DFT results

r²SCAN+rVV10 run on CrCsP2Se2S5 (C2) finished: mean atomic volume = 25.5 Å3/atom
r2SCAN run on sodium lead rhodium fluoride NaPbRhF6 (P4_2nm) finished: energy spacing of the two uppermost valence bands = 0.00 eV